According to LAK on r²SCAN geometries, an O atom (bonded to 2 In and 2 Ga at 1.84 to 2.59 Å) in indium gallium oxide (amorphous, 2 In per 1 Ga) (defect-free, quenched sample 2) (remark: such values missed their lab check; a learned potential made the glass) has a C_Q(¹⁷O) of 3.81 MHz.
According to DFT (r2SCAN), an O atom (bonded to 2 In and 1 Ga at 1.84 to 2.20 Å) in amorphous InGaZnO$_{4}$ quenched at 270 K/ps (defect-free, quenched sample 2) (remark: such values missed their lab check; a learned potential made the glass) has a C_Q(¹⁷O) of 5.33 MHz and an asymmetry parameter η of the electric field gradient tensor of 0.41.
According to hybrid DFT (HSE06), a pair made of an O-on-C substitution and a C vacancy in β-SiC (3C polytype, charge +1, spin 1/2, about Cs symmetry, nucleus: C with 4 Si at 1.87 to 1.90 Å, 1.87 Å from the atom with the most spin, mean of 2 alike) has an A$_{iso}$(¹³C) of 26.2 MHz, a ¹³C anisotropic hyperfine parameter b (A∥ = a + 2b) of 5.68 MHz, an atomic spin population (Voronoi partitioning) of 0.057 electrons, a s contribution to the site's PAW-sphere spin magnetisation of 0.004 electrons and a p-orbital spin population in the atom's PAW sphere of 0.029 electrons.
At the RPBE on rescaled rev-vdW-DF2 geometries level, Ga in place of one Ni atom in the top plane of the ferromagnetic Ni(111) surface (remark: the same calculation in rev-vdW-DF2 missed its lab check on pure metals) shows a substitutional formation energy E$_{f}$ (μ_Ga from gaseous GaH$_{3}$ minus 3/2 H$_{2}$, μ_Ni from ferromagnetic solid Ni) of -2.57 eV and an E$_{segr}$ from a like site at 4.0 Å depth to this site (negative if exothermic) of -0.53 eV.
According to r²SCAN+rVV10, the reaction O-AlCl2* + OH → O-AlCl(OH)* + Cl (ligand's substitution by a radical; following O-H* + AlCl3 → O-AlCl2* + HCl; the grafted Al is bonded to one O and one OH of the surface) on α-cristobalite SiO2(101) with 4.9 single silanols per nm² (1.63 nm² cell) has a newly formed Al–O bond distance in the final state of 1.72 Å.
At the ωB97M-V/C-PCM//B3LYP-D4 level, the formation of BF(OH)$_{2}$ and Si(OH)$_{4}$ from HF and Si(OH)$_{3}$(OB(OH)$_{2}$) in an aqueous medium (undissociated molecules at 1 mol/L in pure water, no explicit solvent) (remark: ωB97M-V favors borates' fluorination far too much, to judge by measurements) shows a ΔG at 25 °C of -20.8 kJ mol⁻¹.
At the RPBE-D3//r²SCAN+rVV10 level, adsorbed XeF$_{2}$ on an isolated S-deficient MoS$_{2}$ monolayer, one out of every 16 upper-face S atoms being absent (coverage 0.72 per nm², intact) (remark: not checked against measurements; at best metastable, as a reacted form is lower in r2SCAN+rVV10) shows an electronic adsorption energy ΔE$_{ads}$, exothermic negative of -0.30 eV.
At the TASK on r²SCAN geometries level, SiGe (F-43m) with B on 6.25% of the Si sites (1.5×10²¹ cm⁻³) (ordered alloy, periodic array of neutral dopants, at the undoped r2SCAN lattice, no spin-orbit coupling) (remark: not checked against measurements) shows a hole Fermi energy E$_{v}$ − E$_{F}$ of the undoped host at equal hole density in the rigid-band approximation of 0.501 eV and a density of states at the Fermi energy for a rigid-band model of the pristine host with equal hole density of 5e+21 per eV per cm³.
At the transition-state theory on r²SCAN+rVV10 (no better than guessing on published processes) level, the initial uptake of SiH2I2 after the inhibitor aniline (100 Pa; a full layer wherever it stays) on bare Cu(111) versus methylated amorphous SiO2 (a model of SiOCH), with 2.8 Si-CH3 and 1.4 OH per nm² (precursor at 10 Pa) (remark: this method missed its lab check on sticking probabilities; first steps on ideal surfaces, not a film's selectivity; one patch of a glass that a learned potential made; the slab may have a lower form; this approach missed its lab check on selectivity; uptake on SiOCH is rough) shows a log10 of the ratio of the uptake rate on Cu(111) to that on SiOCH at 250 °C of -23.9, a log10 of the ratio of the uptake rate on Cu(111) to that on SiOCH at 400 °C of 8.5 and a log10 of the ratio of the uptake rate on Cu(111) to that on SiOCH at 550 °C of 8.0.
According to ωB97M-V//ωB97X-D3(BJ), gaseous BF3(NHMe2) (name: (dimethylamine)trifluoroboron) (remark: not checked against measurements; unsure, as CCSD(T) disagrees) has an ionization energy without geometry relaxation of 12.11 eV.
At the RPBE ΔSCF on r²SCAN+rVV10 geometries level, a surface Al atom (bonded to 6 Ru and 4 Al, and to Mg of the adsorbate; 0.1 Å below the adsorbate-free surface's top heavy atom) beside reacted MgCp2 (split into C5H5Mg (on Al and Ru) and C5H5 (on Ru)) on bare RuAl (110) substrate (coverage 1.00 per nm²) (remark: its lab check passed, but had no case like this; its calibration, in a metal, may not carry over; other products may be lower) shows an Al 2p3/2 core-electron binding energy (CEBE) from E$_{F}$ on a scale anchored to one measured line of 71.77 eV.
At the rev-vdW-DF2 level, SiICH$_{2}$CHCH$_{2}$/δ-Ni$_{2}$Si(100) (Ni-terminated, axes b < a < c) shows a r(Si–I) within the adsorbate of 2.70 Å.
According to hybrid DFT (HSE06), an O vacancy near the Al$_{2}$O$_{3}$/4H-SiC(0001) interface (1.8 Å into the amorphous Al2O3 from interface 2, the C face, (000-1), of 4H-SiC against Al2O3, at a site bonded to 3 Al) (remark: one site in one model; this method missed its lab check) has a 27Al isotropic hyperfine interaction at the main spin-bearing atom, charge state +1 of 211.8 MHz.
At the DFT (LDA) level, AlN in the sodium chloride structure with Mg occupying 8.33% of the cation positions and O occupying 8.33% of the anion positions (stress-free, one quasi-random Al44Mg4N44O4 cell) (remark: the same calculation in r2SCAN+rVV10 missed its lab check) shows an energy above the wurtzite phase of 150.8 meV per formula unit.
At the LAK on r²SCAN geometries level, an O atom (bonded to 4 Zn; 3.37 Å from the defect) at an O vacancy holding one H (charge -1; as H on metal; the missing O was bonded to 4 Zn; nearest metals Zn at 1.6 Å, Zn at 1.8 Å, Zn at 1.9 Å, Zn at 2.1 Å and Zn at 2.9 Å) in gallium zinc oxide (amorphous, 1 Ga per 2 Zn) (remark: such values missed their lab check; a learned potential made the glass; it may ionize in a larger cell; metals trap two of the electrons, and in HSE06 such forms are almost never as stable as charge +1) shows a C_Q(¹⁷O) of -2.44 MHz.
According to harmonic transition-state theory on optB88-vdW//rev-vdW-DF2, CH$_{3}$CH$_{2}$C(O)CHCHC(ads) → CH$_{3}$CHC(O)CHCHC(ads) + H(ads) on the Rh(211) surface (remark: the same calculation in rev-vdW-DF2 missed its lab check on barriers) has a log10 k$_{f}$(200 °C) in s⁻¹ of 8.5, a log10 k$_{f}$(300 °C) in s⁻¹ of 9.4, a log10 k$_{f}$(400 °C) in s⁻¹ of 10.0 and a log10 of the reverse reaction rate per site in s⁻¹ at unit coverages and 300 °C of 7.0.